DFT results

r2SCAN gives La6NiGe2S14 [#143] (300 K) a median phonon MFP for thermal transport of 47 nm, a v_median of heat-carrying phonons of 2.5 km/s and a κ-weighted median phonon relaxation time of 14 ps.